[DD-r2SCANH] YAlO3 (space group R-3c, no. 167): calculated electronic band gap = 7.79 eV
[DFT-r2SCAN] ordered Al0.625Ga0.375N (space group C222, no. 21), [100] axis strained uniaxially by +0.75%: calculated electronic band gap = 2.98 eV
[PBEsol+SOC] MnAl (space group Pm-3m, no. 221), [111] axis strained uniaxially by -1.5%: calculated electronic band gap = 0.00 eV
[MS2] NiAs-type ZrTe (space group P63/mmc): calculated electronic band gap = 0.00 eV